* a-InGaZnO₄ (cooling rate 3 K/ps), O atom (bonded to 1 In and 2 Ga; 3.17 Å from the defect) at an O vacancy holding one H (charge -1; as H on metal; the missing O was bonded to 2 In and 1 Ga; nearest metals Ga at 1.7 Å, In at 1.8 Å, In at 2.2 Å, Ga at 3.3 Å and Zn at 3.5 Å): HSE06 on r2SCAN geometries (remark: such values missed their lab check; a learned potential made the glass; it may ionize in a larger cell; metals trap two of the electrons, and in HSE06 such forms are almost never as stable as charge +1) electric quadrupole coupling constant C_Q of the O-17 nucleus 5.80 MHz